Gd6NiTe2 (P-62m, #189), H_i defect by r2SCAN meta-GGA -> binding energy of one added H atom 0.90 eV, volume that one added H atom takes up 1.5 Å³, change of the cell's net moment with one H atom added -0.68 μB
MgBeS2 (I-42d, #122) by HSE06 hybrid DFT -> complexity factor of the holes in HSE06 1.2, hole mass in HSE06, in the lightest direction 1.00 mₑ, hole mass in HSE06, in the heaviest direction 1.18 mₑ, least vertical distance from the holes' band to the next, near its edge, in HSE06 0.04 eV, assured complexity factor of the holes in HSE06 1.2, assured density-of-states mass of the holes in HSE06 1.27 mₑ
Nb2W3 (I4/mmm), (110) surface by BEEF-vdW, on RPBE's structures -> adsorption energy of CO by BEEF-vdW -2.01 eV
Mn16PtCr7O32 (P-1) by HSE06 hybrid DFT -> volume 11.0 Å³/atom
CuGeAsS (R3m, #160) by r2SCAN meta-GGA -> energy of formation -0.26 eV/atom
Th3MgBi5 (P63/mcm, #193) by r²SCAN+rVV10 -> net moment 0.04 μB/atom
YZrGa3 (Cmmm, #65) by r2SCAN meta-GGA -> shear modulus 46 GPa, Young's modulus 117 GPa
AlGeO2 (R-3m, #166) by r2SCAN meta-GGA -> volume 10.8 Å³/atom
(110)-oriented Pd13Te3 surface (Fd-3m, #227) by RPBE -> adsorption energy of H by RPBE -0.47 eV, adsorption energy of CO by RPBE -1.541 eV, adsorption energy of H less that of CO by RPBE 1.07 eV
SrLaInO4 (Pnma, #62) by r2SCAN meta-GGA -> energy of formation -2.82 eV/atom
YCuIn (P-62m, #189) by r2SCAN meta-GGA -> volume 20.9 Å³/atom
Ba2Cd(BO3)2 (C2/m, #12), start: r²SCAN by GW (G0W0 from r²SCAN) -> calculated band gap 5.88 eV
(100)-oriented LiTmCu4 surface (F-43m, #216) by r2SCAN meta-GGA -> adsorption energy of whole H2O in r2SCAN -1.03 eV
Al2Si2O7 (C2/c, #15) by r2SCAN meta-GGA -> bulk modulus 146 GPa
PrRh2Pb (Fm-3m) by r2SCAN meta-GGA (remark: 4f moments left out) -> net moment 0.18 μB/atom
Fe4Pt5Zn (P4/mmm, #123) by r2SCAN meta-GGA -> net moment 1.45 μB/atom
VNi2Ir (I-4m2, #119) by r2SCAN meta-GGA -> shear modulus 120 GPa, Young's modulus 313 GPa
(010)-oriented TiSnO4 surface (Cmmm, #65) by r²SCAN+rVV10 -> ionization energy 7.48 eV
LaWBO6 (P21, #4) by r²SCAN+rVV10 -> density 6.25 g/cm³, energy above competing phases 11 meV/atom, cohesive energy 6.95 eV/atom
TiNb5C5 (C2/m, #12) by r2SCAN meta-GGA -> density 7.26 g/cm³, energy above competing phases 31 meV/atom, cohesive energy 7.52 eV/atom, states at Fermi level 0.33 per eV per atom
lithium beryllium silicate (I-4, #82) by r2SCAN meta-GGA -> net moment 0.00 μB/atom
Mg2RuGa (P63/mmc, #194) by r2SCAN meta-GGA -> density 5.22 g/cm³, energy above competing phases 21 meV/atom, cohesive energy 3.35 eV/atom, states at Fermi level 0.47 per eV per atom
Ga2SeS (P-3m1, #164) by r²SCAN+D4 -> calculated band gap 1.76 eV
In5Te (Cm) by r²SCAN+rVV10 -> volume 28.2 Å³/atom